Within r2SCAN+rVV10, a surface O atom (bonded to Si, and to Al of the adsorbate; 0.4 Å below the adsorbate-free surface's top heavy atom) beside reacted AlMe3 (split into C2H6Al (on F and O) and CH3 (on Si)) on amorphous SiO2 with 4.1 F per nm² (coverage 0.69 per nm²) (remark: one small patch, and a learned potential made the glass; the surface is metastable, as it has a lower form; other products may be lower) is found to have a bond distance R(O–Si) of 1.57 Å and an O–Al bond length to the adsorbate of 1.73 Å.